{"compound": "Y3Sc2InN6", "space_group": "C2/m, no. 12", "system": "La replacing Y (LaY) (site 1 of 2), site fraction 1/9", "method": "r²SCAN", "lattice parameter a [Å]": 10.63, "lattice parameter b [Å]": 4.789, "lattice parameter c [Å]": 6.734, "avg. dopant–NN distance (6 neighbors) [Å]": 2.467, "relative change in volume per atom [%]": 2.002}
{"compound": "KLiTe", "space_group": "P4/nmm, no. 129", "method": "HSE", "remark": "doubtful", "hole effective mass (harmonic mean over directions) [m_0]": 0.651}
{"compound": "YSc3Al2N6", "space_group": "P2/m, no. 10", "system": "neutral Sc vacancy (VSc) (site 2 of 2), relative to the pure elements, supercell of 24 atoms", "method": "BLYP", "remark": "doubtful: it includes the strain energy of another functional's geometry", "ΔE_f [eV]": 7.47}
{"compound": "Cd3Hg3S4Se2", "space_group": "P3m1", "system": "As substituting for Se (next to 4 Cd), 1 in 6", "method": "HSE", "theoretical largest spacing between adjacent energy levels near the Fermi level [eV]": 0.492, "theoretical E_gap (HOMO-LUMO) [eV]": 0.000}
{"compound": "Rb2Pt3S4", "space_group": "Fmmm, no. 69", "system": "neutral H at an interstitial site (H_{i}), relative to the pure elements, supercell of 36 atoms", "method": "GGA-PBEsol", "ΔE_f [eV]": 1.39}
{"compound": "BeZn3Se4", "space_group": "P-43m, no. 215", "system": "Te replacing Se (TeSe), site fraction 1/16", "method": "HSE", "energy of substitution [eV]": 0.77}
{"compound": "CdHg4S4Te", "space_group": "I-4m2", "method": "Stillinger-Weber (force field)", "volume per atom [Å³/atom]": 26.6}
{"compound": "CsHSe", "space_group": "P-1", "system": "neutral Cs vacancy, 36-atom cell, from the pure elements", "method": "GGA-PBEsol", "ΔE_f [eV]": 3.45}
{"compound": "Ag2CdSiS3Te", "space_group": "Cm", "system": "Br substituting for Te, 1 in 4", "method": "AM05", "remark": "doubtful", "total spin magnetic moment of the cell [μB]": 0.166, "largest on-site spin moment [μB]": 0.032}
{"compound": "CaNi4Sn6", "space_group": "I-42m, no. 121", "system": "(100) surface, thickness t = 10.1 Å", "method": "DFT-LDA", "workfunction [eV]": 4.50}
{"compound": "TaIrCo4", "space_group": "F-43m, no. 216", "system": "neutral Co vacancy (VCo), supercell size: 24 atoms", "method": "HISS", "largest on-site spin moment [μB]": 2.239}
{"compound": "Ca2MgCu4Si3", "space_group": "P-4m2, no. 115", "system": "Sb replacing Si (SbSi) (4-fold site), site fraction 1/12", "method": "r2SCAN+SOC", "near-Fermi-level density of states (DOS, window half-width ≈ 0.4 eV) [states/eV per atom]": 0.368}
{"compound": "Mo2O3", "system": "(10-11) film, about 10 Å thick", "method": "r²SCAN", "workfunction [eV]": 3.96}
{"compound": "TlIn4I5", "space_group": "Immm, no. 71", "system": "(100) surface, thickness t = 4.8 Å", "method": "r²SCAN", "conduction band minimum below the vacuum level [eV]": 2.40}
{"compound": "Au5Ag4Al", "space_group": "P4/mmm, no. 123", "system": "(110) surface, thickness t = 4.2 Å", "method": "r²SCAN", "theoretical band-gap energy [eV]": 0.00}
{"compound": "BaGe3TeSe3", "space_group": "Cm, no. 8", "method": "r²SCAN", "remark": "doubtful: it includes the strain energy of another functional's geometry", "ΔH_mix relative to BaGe3Se4 (Pm) and BaGe3Te4 (Pm) [meV/atom]": 31.65}
{"compound": "MgCdSSe", "space_group": "Cm", "method": "vdW-DF-cx", "theoretical smallest valence-to-conduction band gap at the same k-point [eV]": 1.572}
{"compound": "Ga2Al2AsSb3", "space_group": "Cm", "system": "P substituting for Sb (site 4 of 6), 1 in 18", "method": "r²SCAN", "theoretical E_gap (HOMO-LUMO) [eV]": 0.037}
{"compound": "TaCu", "space_group": "P4/nmm, no. 129", "system": "(100) surface, thickness t = 11.1 Å", "method": "HSE03", "remark": "doubtful: it includes the strain energy of another functional's geometry", "surface energy per unit area [J/m^2]": 2.34}
{"compound": "ordered In0.5Al0.5P0.5As0.5", "space_group": "Pmm2, no. 25", "system": "(100) surface, thickness t = 10.2 Å", "method": "HSE", "conduction band minimum below the vacuum level [eV]": 4.08}
{"compound": "AuAg2In", "space_group": "P4/mmm, no. 123", "system": "Pb replacing In (PbIn), site fraction 1/8", "method": "r2SCAN+SOC", "remark": "doubtful: it includes the strain energy of another functional's geometry", "energy of substitution [eV]": 0.78}
{"compound": "Y3Rh2AuIn3", "space_group": "P-62m, no. 189", "method": "r²SCAN", "formation energy from the elements [eV atom⁻¹]": -0.83}
{"compound": "EuAg4In8", "space_group": "C2/m, no. 12", "method": "GGA-PBEsol", "lattice parameter a [Å]": 11.49, "lattice parameter b [Å]": 9.860, "lattice parameter c [Å]": 5.838}
{"compound": "LiSr2RuO6", "space_group": "Fm-3m", "method": "PBEsol+DMFT", "maximum dynamically screened moment of a d shell in the paramagnetic state [μB]": 0.419, "highest instantaneous on-site magnetic moment of the d electrons [μB]": 1.744}